{"formula": "Cl-covered Si(001)-2×1", "case": "band of the Si-Cl stretch of Cl bonded to Si (mixed with the Si-Si stretch of Si bonded to three Cl and Si; one mode per cell) at the reacting site after the step SiCl2(g) + Cl* → SiCl3* (at a surface Si atom), 2.4 nm² cell", "xc": "DFT-PBEsol", "remark": "not checked against measurements; the product may have lower forms", "infrared band strength per cell for out-of-plane polarisation [km/mol]": 5.2}
{"formula": "SiO2(101) (α-cristobalite, 4.9 single silanols/nm²)", "case": "band of the Si-O stretch of OH bonded to Si (mixed with the motion of the slab's own bonds; bend of OH bonded to Si; the highest in wavenumber of 3 such; one mode per cell) at the reacting site after the step O-H* + Si(nPr)(OMe)3 → O-Si(nPr)(OMe)2* + MeOH, cell covering 1.6 square nanometres", "xc": "r²SCAN+rVV10", "remark": "not checked against measurements; the product may have lower forms", "infrared band strength per cell for out-of-plane polarisation [km/mol]": 13}
{"formula": "surface-hydroxylated α-Al2O3(0001) with bridge-bonded OH at an areal density of 15.3 nm⁻²", "case": "band of the antisymmetric Si-H stretch of SiH3 bonded to O (2 modes per cell) at the reacting site after the step O-H* + SiH3(NSi2H6) → O-SiH3* + disilazane, cell covering 1.4 square nanometres", "xc": "rev-vdW-DF2", "remark": "not checked against measurements; the product may have lower forms", "infrared band strength per cell for out-of-plane polarisation [km/mol]": 2.4}
{"formula": "adsorbate-free Ru(0001)", "case": "band of the N-N stretch of NH2 bonded to N and Ru (mixed with the skeletal bend at Ru bonded to N and 9 Ru; one mode per cell) at the reacting site after the step N2H4 → NHNH2* + H* (N2H4 dissociates at a bond to H), cell covering 1.0 square nanometres", "xc": "rev-vdW-DF2", "remark": "not checked against measurements; the product may have lower forms", "infrared band strength per cell for out-of-plane polarisation [km/mol]": 2.1}
{"formula": "adsorbate-free Cu(111)", "case": "band of the symmetric Hf-Cl stretch of Cl bonded to Hf (one mode per cell) at the reacting site after the step HfCl4 → HfCl3* + Cl*, cell covering 0.9 square nanometres", "xc": "DFT-PBEsol", "remark": "not checked against measurements; the product may have lower forms", "infrared band strength per cell for out-of-plane polarisation [km/mol]": 9.8}
{"formula": "hydroxylated m-HfO2(-111) with 2.3 terminal and 2.3 bridging OH groups per nm²", "case": "band of the antisymmetric deformation of CH3 bonded to C (2 modes per cell) at the reacting site after the step OH* + EtSH → SEt* + H2O, cell covering 1.3 square nanometres", "xc": "DFT-PBEsol", "remark": "not checked against measurements; the product may have lower forms; rough, from few k-points", "total in-plane IR intensity per cell (both components added) [km/mol]": 7.8}
{"formula": "β-Si3N4(0001) with 6.0 NH2 and 6.0 NH per nm²", "case": "band of the Si-N stretch of NH2 bonded to Hf and Si (mixed with the motion of the slab's own bonds; 4 modes per cell) at the reacting site after the step N-HfCl3* + NH3 → N-HfCl2(NH2)* + HCl (earlier: HfCl4 binds at N-H and loses Cl as HCl), 1.5 nm² cell", "xc": "DFT-PBEsol", "remark": "not checked against measurements; the product may have lower forms; less sure, as it couples to atoms that were held; rough, from few k-points", "total in-plane IR intensity per cell (both components added) [km/mol]": 680}
{"formula": "AlN(10-10) with all Al on-top sites singly occupied by NH2 and all N on-top sites by H", "case": "band of the wag of NH2 bonded to Al (one mode per cell) at the reacting site after the step N-H* + Hf(NMe2)4 → N-Hf(NMe2)3* + HNMe2, cell covering 0.9 square nanometres", "xc": "DFT-PBEsol", "remark": "not checked against measurements; the product may have lower forms; less sure, as it couples to atoms that were held; rough, from few k-points", "total in-plane IR intensity per cell (both components added) [km/mol]": 160}
{"formula": "Ge(100)-(2×1), with one OH and one H on each dimer, and every OH on the same side of the row", "case": "band of the wag of CH2 bonded to C and N (mixed with the umbrella of CH3 bonded to C; 3 modes per cell) at the reacting site after the step O-H* + Hf(NEtMe)4 → O-Hf(NEtMe)3* + HNEtMe, 1.3 nm² cell", "xc": "DFT-PBEsol", "remark": "not checked against measurements; the product may have lower forms", "infrared band strength per cell for out-of-plane polarisation [km/mol]": 4.4}
{"formula": "H2S/zb-ZnS(110) (one molecule per top-layer Zn, 1/3 dissociated into SH and H)", "case": "band of the rock of SH2 bonded to Zn (mixed with the wag of SH2 bonded to Zn; the higher in wavenumber of 2 such; one mode per cell), cell covering 1.2 square nanometres", "xc": "DFT-PBEsol", "remark": "not checked against measurements", "infrared band strength per cell for out-of-plane polarisation [km/mol]": 0.1}
{"formula": "GaN(10-10) with all Ga on-top sites singly occupied by NH2 and all N on-top sites by H", "case": "band of the symmetric N-H stretch of weakly hydrogen-bonded NH2 bonded to Ga (6 modes per cell), cell covering 1.0 square nanometres", "xc": "r²SCAN+rVV10", "remark": "not checked against measurements", "infrared band strength per cell for out-of-plane polarisation [km/mol]": 0.1}